L12 NbIr₃ was studied in PW91 (remark: doubtful: it includes the strain energy of another functional's geometry), where its formation energy equals -0.63 eV per atom.
The (112̄0) surface of Ge2 Se2 Sn1 Te1 (P3m1) (film thickness 4.1 Å) was studied in HSEsol, where its calculated minimum direct energy gap equals 1.695 eV.
A two-dimensional structure of rucklidgeite (PbBi₂Te₄) (2 layers thick) was studied in HSE06, where its calculated minimum direct energy gap equals 0.954 eV.
Within PET-MAD-S 1.6 (machine-learned potential), N4 Nb2 Ta1 Zr1 (P3m1) is found to have a cell volume per atom of 11.0 Å³ per atom.
Within HSE06@PBE, neutral antisite Si on the Sn sublattice (site 1 of 2) in a sheet of S8 Si1 Sn3 (24 atoms per supercell) is found to have an ionization potential of 7.15 eV.
A (111) film of Zr3Cd (about 8 Å thick, with Tl for the outermost Cd) was studied in PBEsol, where its electronic DOS in a window of about ±0.2 eV centered on the Fermi energy equals 1.739 states/eV per atom.
A Sb substitutional on Te in Mo2 S1 Se2 Te1 (P3m1) (doped at 1 in 4, biaxially strained by +1.6% in the (0001) plane) was studied in optB86b-vdW, where its calculated HOMO-LUMO gap equals 0.000 eV.
K6Si2O7 (P21/c) was studied in PBE+D3 (remark: doubtful: it includes the strain energy of another functional's geometry), where its formation energy equals -2.26 eV per atom.
A two-dimensional structure of 1T-TiSe₂ (1L) was studied in SevenNet-0 (machine-learned potential) (remark: doubtful: it includes the strain energy of another functional's geometry), where its formation energy equals -1.14 eV per atom.
Cd2 Cl3 P3 Zr2 (C2/m) was studied in GLLB-SC, where its calculated band-gap energy equals 1.60 eV.
The (010) surface of As2 Ga3 Sb1 (Imm2) (film thickness 12.3 Å) was studied in BLYP+D3(BJ), where its calculated band-gap energy equals 0.68 eV.
A two-dimensional structure of Hf2 S3 Se1 (Cm) (3 layers thick) was studied in LDA (remark: doubtful), where its ionization potential equals 6.13 eV.
Within PBE+rVV10L, a two-dimensional structure of O3 Pb1 Se1 (P2₁/m) (3 layers thick) is found to have an effective mass of electrons of 0.47 m0.
The (001) surface of Ag1 Ti2 (I4/mmm) (film thickness 18.1 Å) was studied in WC, where its electronic DOS in a window of about ±0.2 eV centered on the Fermi energy equals 1.285 states/eV per atom.
Within PBEsol, a neutral Ge vacancy (site 6 of 6) in Ge3C (P3m1) (32-atom cell, Ge-rich) (remark: doubtful: a label or description may not fit the structure that was computed) is found to have a defect formation energy of -0.45 eV.
Within PBE+D3(BJ), Bi1 Cl1 In1 P1 (R3m) is found to have a formation energy of -0.37 eV per atom.